DFT results

Crystal, Space group, Case, Theory, Result
(0001)-oriented NiAs-type IrSn surface, #194, "outermost layer Sn, subsurface Ir and, on the other side, outermost layer Ir, subsurface Sn", DFT-r2SCAN, mean surface energy 2.10 J/m²; mean tensile surface stress averaged over directions -1.3 N/m
(110)-oriented Pt3Ge surface, #140, "outermost layer Pt, subsurface 2 Pt and, on the other side, outermost layer Pt2Ge2, subsurface Pt", DFT-r2SCAN, mean surface energy 1.74 J/m²; mean tensile surface stress averaged over directions 2.5 N/m
(100)-oriented Sr2CrReO6 surface, #225, "outermost layer CrReO4, subsurface Sr2O2 and, on the other side, outermost layer Sr2O2, subsurface CrReO4", DFT-r2SCAN, mean surface energy 1.39 J/m²; mean tensile surface stress averaged over directions 2.7 N/m
(01-12)-oriented Nb2V3Cr surface, #166, "outermost layer Nb, subsurface 2 V and, on the other side, outermost layer VCr, subsurface Nb", DFT-r2SCAN, mean surface energy 3.08 J/m²; mean tensile surface stress averaged over directions 2.5 N/m
(10-11)-oriented PrNi4B surface, #191, "outermost layer Pr, subsurface Ni and, on the other side, outermost layer Ni, subsurface Ni and 2 Ni", DFT-r2SCAN, mean surface energy 1.91 J/m²; mean tensile surface stress averaged over directions 1.8 N/m
(101)-oriented YAu2Si2 surface, #139, "outermost layer Y, subsurface Au and, on the other side, outermost layer Au, subsurface Si", DFT-r2SCAN, mean surface energy 1.15 J/m²; mean tensile surface stress averaged over directions 1.3 N/m
(10-11)-oriented BaLaPd4Sn2 surface, #187, "outermost layer Pd, subsurface Pd and, on the other side, outermost layer Sn, subsurface Pd", DFT-r2SCAN, mean surface energy 0.99 J/m²; mean tensile surface stress averaged over directions 0.7 N/m
magnetite (Fe3O4), -, "(311) slab, outermost layer 3 O (out of 4 O), subsurface Fe and, on the other side, outermost layer O (out of 4 O), subsurface Fe, 4 O and Fe", DFT-r2SCAN, mean surface energy 1.21 J/m²; mean tensile surface stress averaged over directions -0.6 N/m
(100)-oriented V12CrSi3 surface, #47, "outermost layer half a plane of V, subsurface V4CrSi and, on the other side, outermost layer half a plane of V, subsurface V4Si2", DFT-r2SCAN, mean surface energy 2.58 J/m²; mean tensile surface stress averaged over directions 2.0 N/m
(001)-oriented CuAlGeSe4 surface, #82, "outermost layer half a plane of Al, subsurface 2 Se", DFT-r2SCAN, mean surface energy 0.66 J/m²; filled surface states above valence top 0.63 eV; mean tensile surface stress averaged over directions -0.3 N/m
(110)-oriented Ag2InGaS4 surface, #82, "outermost layer S, subsurface AgIn and, on the other side, outermost layer AgGaS2, subsurface S", DFT-r2SCAN, mean surface energy 0.45 J/m²; mean tensile surface stress averaged over directions 0.5 N/m
(100)-oriented La2Ir3Sb4 surface, #62, "outermost layer Ir, subsurface Sb and 2 La and, on the other side, outermost layer Sb, subsurface Sb and Ir", DFT-r2SCAN, mean surface energy 0.86 J/m²; mean tensile surface stress averaged over directions 1.5 N/m